Simulation summary

* CdO6Sn5, nanosheet: PBE0@PBE theoretical minimum direct energy gap 3.086 eV
* Sr2ZrPbO6 [P4/mmm]: DFT (LDA) (remark: doubtful) direction-averaged hole mass mh (harmonic mean) 0.814 m₀